compound & space group & functional & energy spacing of the two uppermost valence bands [eV] \\
\hline
pyrochlore Bi2Ti2O7 & - & r2SCAN & 0.00 \\
monoclinic Nd(SH)2Cl & P21/m, no. 11 & r2SCAN & 0.30 \\
trigonal AgCdScBr6 (silver cadmium scandium bromide) & P-31c, no. 163 & r²SCAN+rVV10 & 0.00 \\
orthorhombic Na3LiP2O7 & C2221, no. 20 & r2SCAN & 0.00 \\
alpha-Sr2V2O7 & P-1 & r2SCAN & 0.01 \\
monoclinic Li2Mg3Cl8 (lithium magnesium chloride) & C2/m, no. 12 & r2SCAN & 0.08 \\
monoclinic KNa2TlI4 (potassium sodium thallium iodide) & P2/m, no. 10 & r²SCAN+rVV10 & 0.57 \\
monoclinic Pb3Po2Br2 & C2/m, no. 12 & r²SCAN+rVV10 & 0.68 \\